Q: What does DFT (PBEsol) give for hexagonal PdCo₂PtGe₂ (space group P6̄m2, #187)?
A: The DOS near EF (about ±0.2 eV) is 0.860 states/eV per atom, the electron spin polarization in an energy window around EF is -47.47 % and the max. atomic spin moment ms is 1.244 μB.